With DFT (PBEsol), we obtain for BaPtTe in I41md a cell length a of 4.602 angstrom, a lattice parameter c of 15.93 angstrom, a theoretical density of 9.058 g/cm³, an average nearest-neighbor distance of 2.930 angstrom and an average nearest-neighbor distance around Pt (CN = 3) of 2.656 angstrom.
Calculations on AgMnSe2 in I-42d, tetragonal with BEEF-vdW (remark: not the ground state) yield a formation energy from the elements of -0.25 eV per atom.
With optPBE-vdW, we obtain for ReSSe in C2/m, monoclinic a bulk modulus K of 39 GPa.
With DFT (r2SCAN), we obtain for CaBeZnTe3 in P3m1, trigonal a theoretical density of 4.482 g/cm³, an average nearest-neighbor distance of 2.621 angstrom, a cell length a of 4.322 angstrom, a lattice parameter c of 11.39 angstrom and a mean distance between the calcium site and the 4 closest atoms of 2.981 angstrom.
Calculations on Fe4PtNi in Cmmm, orthorhombic with hybrid DFT (HSE06) yield a minimum optical phonon frequency ω_min at the Γ point (imaginary modes negative) of -240.5 cm⁻¹.
With r2SCAN+D3(BJ), we obtain for TlNbO4 in P2/c a static k value of 25.2.
With hybrid DFT (HSE06), we obtain for SrZnAsF in P4/nmm, tetragonal a theoretical energy band gap of 1.52 eV.
With r2SCAN+SOC, we obtain for Ba2Au2Sn in Immm, orthorhombic a formation energy from the elements of -0.79 eV per atom.
Calculations on ordered Rb0.6Li0.4I in Imm2, orthorhombic (cell parameters taken from Cs3Li2I5) with DFT (r2SCAN) yield a minimum optical phonon frequency ω_min at the Γ point (imaginary modes negative) of 14.22 cm⁻¹, an average ε_∞ of 2.900 and a long-wavelength refractive index n_∞ averaged over polarisation directions of 1.703.
With DFT-LDA, we obtain for SrMg2AuGa in I4mm, tetragonal a cell volume per atom of 22.6 Å^3/atom.
Calculations on ordered Sn0.25Ge0.75 in R3m, rhombohedral (+1.5% (0001) biaxial strain, out-of-plane dimension fixed) with DFT (PBEsol) yield an average DOS within approximately ±0.2 eV of the Fermi level of 0.078 states/eV per atom, a total energy per atom referenced to zero strain of 4.785 meV/atom and an average of the two in-plane principal stresses (tension taken as positive) of 2.022 GPa.
Calculations on Ba4AsSbBr2 in P2/m, monoclinic with vdW-DF-cx yield a theoretical energy band gap of 0.94 eV.
With DFT (PBEsol), we obtain for NiGe in Pmmn, orthorhombic a polycrystalline transverse sound velocity of 2.343 km s⁻¹ and an elastic-constant Debye temperature T_D of 336.4 K.
With mBEEF, we obtain for Rh2CdSn3 in Fmmm an average DOS within approximately ±0.2 eV of the Fermi level of 0.541 states/eV per atom.
Calculations on KNa2P in Pmmn, orthorhombic (biaxially strained by -0.75% in the (001) plane) with hybrid DFT (HSE06) yield a theoretical E_g^dir of 0.856 eV, a total energy per atom referenced to zero strain of 0.336 meV/atom and an average of the two in-plane principal stresses (tension taken as positive) of -0.256 GPa.
Calculations on rhombohedral BaTiO3 in R3m, rhombohedral (biaxially strained by +2% in the (10-10) plane) with hybrid DFT (HSE06) yield a theoretical energy band gap of 3.86 eV. Measurements on BaTiO3 (P4mm) find a band gap of 3.3 eV (n-type).